First-principles data

triclinic PtPd3Se4S4 in P-1 was studied in rSCAN, where its theoretical band gap equals 0.00 eV.